Compound; Symmetry; Case; Functional; Remark; Result
CH₃NC(CH₃)NCH(ads) → CH₃NC(CH₃)NC(ads) + H(ads) on the Rh(111) surface; -; -; r2SCAN+rVV10//rev-vdW-DF2; "the same calculation in rev-vdW-DF2 missed its lab check; no saddle, as the path falls straight to the products; the slab's lower magnetic state isn't used"; energy of the proposed path's top above the adsorbed reactant 0.59 eV
Mg-doped orthorhombic Pbcn HfO₂ with 3.12% of cation sites doped and charge-compensating O vacancies on 1.56% of O sites; -; clamped to the polar phase's (001) plane at -3% biaxial strain, in its own lowest orientation, one quasi-random Hf31MgO63 cell; HSE06 on r2SCAN+rVV10 geometries; not checked against measurements; "highest filled level relative to the polar Pca21 film's (aligned at the anions) -0.37 eV; lowest empty level relative to the polar Pca21 film's (aligned at the anions) -0.27 eV"
Cl/Mo(100) with 1.3 Cl atoms nm⁻² adsorbed on the originally clean surface; -; reaction Cl(g) → Cl(surface), 0.79 nm² cell; RPBE//r2SCAN+rVV10; "r2SCAN+rVV10 missed its lab check; a rebuilt layer, which a real surface needn't reach; r2SCAN+rVV10's magnetism here may be an artefact"; mean reaction energy (from zero up to this coverage) -4.15 eV
initially clean Si(100)-p(2×2) with buckled dimers after adsorption of 5.1 HCl molecules per nm²; -; removal of one surface atom as SiCl4(g), 1.18 nm² cell; RPBE//r2SCAN+rVV10; "not checked against measurements; a rebuilt layer, which a real surface needn't reach; an upper bound"; removal energy (at the easiest site found, with any ligands taken from the surface) 2.54 eV
WSi₂; I4/mmm; C11b structure, in tension along [101], other stresses relaxed; RPBE; "the same calculation in r2SCAN missed its lab check; in r2SCAN an instability sets in before the peak"; ideal tensile strength (first peak of the true stress) 34.2 GPa
an adlayer of OH on Al-terminated Al3Ti(110); -; 1.4 nm² cell; rev-vdW-DF2; "not checked against measurements; the surface itself rearranges; at best metastable in rev-vdW-DF2; may be far too high, as forms that rebuild the surface were set aside"; mean formation energy per adsorbate (17.1 per nm², against H2O(g) and H2(g)) -1.29 eV
RuAl; Pm3̄m; vacancy-assisted Cu migration, on Ru's site, paired with a vacancy of Ru; optB86b-vdW on r2SCAN geometries; "not checked against measurements; an upper bound; activation energies built on it missed their lab check"; "migration barrier (in all three dimensions) 2.32 eV; top of the highest hop in which the guest moves (above the lowest guest-vacancy pair) 1.78 eV"
diamond-cubic Ge; Fd-3m; interstitial Mn, in its lowest form at each charge; hybrid DFT (HSE06); -; "change in formation energy at a hydrostatic volume change of -1.5% (charge +1, Fermi level at the valence band top) 84 meV; change in formation energy at a hydrostatic volume change of +1.5% (charge +1, Fermi level at the valence band top) -82 meV; change in formation energy at -2% biaxial strain in the (001) plane in the most favourable orientation (charge +1, Fermi level at the valence band top) 217 meV; change in formation energy at +2% biaxial strain in the (001) plane in the most favourable orientation (charge +1, Fermi level at the valence band top) 4 meV; change in formation energy at -1% strain under uniaxial stress along [110] in the most favourable orientation (charge +1, Fermi level at the valence band top) 92 meV; change in formation energy at +1% strain under uniaxial stress along [110] in the most favourable orientation (charge +1, Fermi level at the valence band top) -1 meV"
cristobalite-like GeSe₂; I4̄2d; Oᵢ defect; r2SCAN+rVV10; the guest may have taken a host atom's site; distance from the O atom to its nearest neighbour, Ge (charge 0) 1.82 Å
the gas-phase dissociation Al(allyl)2 → Al(allyl) + allyl; -; -; ωB97M-V//ωB97X-D3(BJ); not checked against measurements; bond dissociation energy at 0 K 1.04 eV
amorphous Ga-Zn-O with Ga:Zn = 1:5; -; "Ga atom (bonded to 4 O; 2.92 Å from the defect) at interstitial H (charge -1; as H on metal; nearest metals Zn at 1.6 Å, Zn at 1.8 Å, Zn at 2.6 Å, Ga at 2.9 Å and Zn at 3.2 Å)"; HSE06 on r2SCAN geometries; "such values missed their lab check; a learned potential made the glass; usually not the lowest form at this charge"; quadrupole coupling C_Q of ⁷¹Ga -17.8 MHz
silanol-terminated SiO₂ (α-cristobalite, (101) face) with 4.9 single ≡Si–OH sites per nm²; -; "C atom (in C8H21HfN2; bonded to 2 H, N and C; C-N 1.46 Å, C-C 1.53 Å; one of 3 alike) of the adsorbed product of the step O-Hf(NEt2)3* → O-HfH(NEt2)2* + EtN=CHMe (earlier: Hf(NEt2)4 binds at O-H and loses NEt2 as HNEt2), coverage 0.61 per nm²"; PBEsol ΔSCF on r2SCAN+rVV10 geometries; "its lab check passed, but had no case like this; the product may have lower forms"; core-level C 1s binding energy (from the vacuum level of the adsorbate-free surface, calibrated to one measured line) 290.57 eV
gas-phase electron-impact dissociative ionization e + ReOCl₂ → ReCl₂⁺ + O + 2e; -; -; PBE0-D3(BJ)//ωB97X-D3(BJ); not checked against measurements; thermochemical threshold energy at 0 K 15.10 eV
bare Ru(0001); -; "surface Ru atom (bonded to 9 Ru, and to C of the adsorbate; level with the adsorbate-free surface's top heavy atom; one of 3 alike) beside reacted tricarbonyl(1,3-cyclohexadiene)ruthenium (split into C8H8O2Ru (on Ru) and CO (on Ru)), coverage 0.99 per nm²"; r2SCAN+rVV10; other products may be lower; "shortest bond length Ru-Ru 2.61 Å; longest bond length Ru-Ru 2.76 Å; bond length Ru-C (to the adsorbate) 2.07 Å"
the gas-phase dissociative electron attachment e⁻ + InHBr → InBr⁻ + H; -; -; ωB97M-V//ωB97X-D3(BJ); not checked against measurements; thermochemical threshold energy at 0 K 0.31 eV
surface-bound CH₃CHCHC(CH₃)O on aluminum-terminated θ-CuAl₂(001); -; -; RPBE//rev-vdW-DF2; the same calculation in rev-vdW-DF2 missed its lab check; "adsorption energy (negative if bound) -1.19 eV; formation energy (against CH4(g), H2O(g) and H2(g)) 4.78 eV"
ferroelectric Pca2_1 Hf₀.₅Zr₀.₅O₂(001) film sandwiched between Mo(110) electrodes under short-circuit conditions; -; 8 cation planes thick, ordered alloy, bcc Mo strained to fit the film, abrupt single-domain model, polarization counted from cubic fluorite, with W in place of all the outermost cations and 1 O added for each outermost cation at its top interface, polarized toward the top interface, planes counted from the interface that the polarization points away from; r2SCAN+rVV10; not checked against measurements; "mean cation Bader charge in cation plane 1 2.45 e; mean cation Bader charge in cation plane 2 2.67 e; mean cation Bader charge in cation plane 3 2.67 e; mean cation Bader charge in cation plane 4 2.67 e; mean cation Bader charge in cation plane 5 2.67 e; mean cation Bader charge in cation plane 6 2.67 e"
amorphous In-Ga-O with In:Ga = 1:1; -; "In atom (neighbours O at 2.09, 2.18, 2.19, 2.21, 2.22 and 2.42 Å; nearest metal Ga at 3.15 Å; 4.11 Å from the defect) at an O vacancy holding one H (charge 0; as H on metal; the missing O was bonded to 2 In and 1 Ga; nearest metals Ga at 1.8 Å, In at 2.3 Å, In at 2.6 Å, In at 3.7 Å and In at 3.7 Å)"; LAK on r2SCAN geometries; "a learned potential made the glass; it may ionize in a larger cell; this form is never the stable one in HSE06"; "net s spin on the atom (in its PAW sphere) 0.004 electrons; net p spin on the atom (in its PAW sphere) 0.002 electrons; net d spin on the atom (in its PAW sphere) 0.000 electrons"
HfO₂; Pca2₁; Lu(Hf) defect, net spin 1 μB at charge 0 and 0 μB at charge -1; HISS; "the same atoms are lower as another defect; the carrier changes its orbital on the way; such barriers missed their lab check, and real ones can be far lower"; Marcus capture barrier (hole capture at charge -1) 0.02 eV
amorphous In-Ga-Zn-O (In:Ga:Zn = 2:1:2); -; O atom (bonded to 1 In and 2 Zn at 1.87 to 2.08 Å), defect-free, quenched sample 4; DFT (r2SCAN); "such values missed their lab check; a learned potential made the glass"; "quadrupole coupling C_Q of ¹⁷O 4.26 MHz; field-gradient asymmetry η 0.28"
TiN(111), with a full layer of O in the places of the next N, and H on one O in three, carrying the product of O-H* + MoCl5 → O-MoCl4* + HCl; -; reaction MoCl4* + H2 → MoHCl3* + HCl, 0.93 nm² cell; RPBE//r2SCAN+rVV10; "not checked against measurements; a higher saddle may lie on the way; an unconfirmed saddle; the precursor's own reaction is doubtful"; transition-state energy (relative to the separated reactants) 0.99 eV
oxidation of the Si–Si bond in the silicon cluster model Si(OH)₃-SiH₃ by HO₂⁻ in aqueous solution; -; 3 further explicit waters, etchant at 1 mol/L, multistep oxidation; ωB97M-V/C-PCM//B3LYP-D4; this method missed its lab check; "Gibbs energy of the reactant complex relative to the separated reactants (25 °C) -17.3 kJ/mol; Gibbs energy of the first transition state relative to the separated reactants (Si-O forms, 25 °C) 9.6 kJ/mol; Gibbs energy of the intermediate relative to the separated reactants (adduct, 25 °C) -5.2 kJ/mol; Gibbs energy of the second transition state relative to the separated reactants (Si-O forms, Si-Si breaks, O-O breaks and H transfer, 25 °C) 10.0 kJ/mol; Gibbs energy of the product complex relative to the separated reactants (25 °C) -567.3 kJ/mol"
LaPt; Cmcm; r2SCAN structure, axes a < c < b; hybrid DFT (HSE06); -; mean Fermi velocity 7.35 ×10⁵ m/s
(3 NH₂ + 1 NH₃) per 4 top Al atoms on AlN(0001); -; HfI4 adsorbed, 1.00 nm² cell; optB88-vdW//r2SCAN+rVV10; "not checked against measurements; the polar slab has an unscreened field"; molecular adsorption energy (negative if bound) -1.55 eV
polar Pca2₁ Hf₀.₅Zr₀.₅O₂ with anion-site N at 3.12% and charge-compensating O vacancies at 1.56% of the O sites; -; (001) film at +2% biaxial strain, one quasi-random Hf16Zr16O61N2 cell, single domain, axis 1 the long one and 3 along the polarization as counted from fluorite; r2SCAN+rVV10; not checked against measurements; "elastic constant C44 83 GPa; elastic constant C55 73 GPa; elastic constant C66 102 GPa"
Se(NH₂) + H⁻ channel of DEA to gaseous SeH(NH₂); -; -; CCSD(T)//ωB97X-D3(BJ); not checked against measurements; thermochemical threshold energy at 0 K 2.11 eV
Rh₂Si(001) surface; Pnma; outer planes as cut: Si/Rh/Rh/Si at depths of 0.0/0.3/1.3/1.6 Å, axes: 5.5 × 3.9 × 7.4 Å; RPBE//rev-vdW-DF2; not checked against measurements; work function 4.54 eV
the gas-phase ion-pair formation e⁻ + C2F3 → C2F2⁺ + F⁻ + e⁻; -; parent molecule: trifluorovinyl radical; r2SCAN-D4//ωB97X-D3(BJ); not checked against measurements; thermochemical threshold energy at 0 K 10.93 eV
reaction Ga(OH)₃(g) + e⁻ → Ga(OH)₂(g) + OH⁻(g); -; -; ωB97M-V//ωB97X-D3(BJ); not checked against measurements; thermochemical threshold energy at 0 K 2.59 eV
AlClF₂* on Al/Ni-terminated NiAl(110); -; -; detailed balance with unit sticking on optB88-vdW//rev-vdW-DF2; the same calculation in rev-vdW-DF2 missed its lab check on binding energies; "log10 of the desorption rate constant in s⁻¹ (200 °C) -3.0; log10 of the desorption rate constant in s⁻¹ (300 °C) 0.5; log10 of the desorption rate constant in s⁻¹ (400 °C) 2.9"
elementary step MoOBr₂* + * → MoBr₂* + O* on tetragonal MoSi₂(112) with Si termination; -; -; r2SCAN+rVV10//rev-vdW-DF2; this method puts whole depositions too far uphill; reaction energy (each species adsorbed separately) -0.61 eV
cubic BAs; F-43m; Co on B's site, charge -1, 3 unpaired electrons, no free-carrier scattering, 1e20 defects/cm³; r2SCAN + T-matrix and Boltzmann transport; "this method missed its lab check on dopants that give free carriers; leaves out scattering by the defect's spin or reorientation"; "mean phonon-defect scattering rate from the mass change alone (1.5 THz) 0.10 ns⁻¹; mean phonon-defect scattering rate from the mass change alone (2 THz) 0.37 ns⁻¹; mean phonon-defect scattering rate from the mass change alone (3 THz) 2.9 ns⁻¹; mean phonon-defect scattering rate from the mass change alone (4 THz) 20 ns⁻¹; mean phonon-defect scattering rate from the mass change alone (6 THz) 18 ns⁻¹; mean phonon-defect scattering rate from the mass change alone (8 THz) 8.6 ns⁻¹"